Simulation summary

r2SCAN+rVV10 gives rhombohedral MgMnVTe₃ (R3m) a net spin moment of 0.3 μB per atom.
r2SCAN+U predicts that FeLi$_2$F$_6$ (C2/m, #12) has a highest magnetic moment on any atom of 3.32 μ_B, a magnetic polarization J of 0.00 T and a magnetic energy difference ΔE = E$_{other}$ − E$_{FM}$ (lowest-energy other order) of -2 meV per magnetic atom.